Simulation summary

[LAK with a full core hole on r2SCAN geometries] InGaZnO4 quenched into the amorphous state at 3 K ps⁻¹, mean spectrum of 8 random O atoms, quenched sample no. 4, free of defects, convolved with a 1 eV broadening function, energies calibrated on the observed peak of ZnO (remark: such values missed their lab check; a learned potential made the glass): rising-edge energy at 0.25 Mb in the O K-edge absorption spectrum = 532.18 eV, O K-edge XAS centroid (528–548 eV) = 538.53 eV, energy of the sole O K-edge XANES peak = 534.2 eV